DFT results

compound  space group  case  method  remark  per-atom excess energy E_exc vs. bulk (0 K) [eV per atom]  effective surface energy γ_eff at 0 K (excess energy per nominal area) [J/m^2]
platinum  Fm-3m  isolated [100] nanowire with a diameter of 1.48 nm, made, 45-atom repeat unit  GGA-PBEsol  not checked against measurements  0.621  2.45